Calculated properties

crystal  space group  case  method  remark  highest zone-center phonon frequency [cm-1]
VRuCo2  P4/mmm  -  DFT (r2SCAN)  without LO-TO splitting  247
TiIrCu  Cmcm  on the lattice of ZrIrCu  DFT (PBEsol)  without LO-TO splitting  230
SrAl2Te4  P4/nbm  -  DFT (PBEsol)  without LO-TO splitting  360
IrTaO4  I41md  -  DFT (r2SCAN)  without LO-TO splitting  842
AgInTe2O8  C2/m  +3% biaxial strain parallel to (001)  DFT (PBEsol)  doubtful: it relaxed to a cell whose proportions differ from the given one's by over 8%; without LO-TO splitting  779
Cd3Pt4Zn  I4/mmm  -  DFT (PBEsol)  without LO-TO splitting  194
SrBi2HfO6  R3  P = 6 GPa  SevenNet-l3i5 (machine-learned potential)  without LO-TO splitting  631
CaMg2CdO4  Cmmm  +3% biaxial strain in the (001) plane  DFT (PBEsol)  without LO-TO splitting  538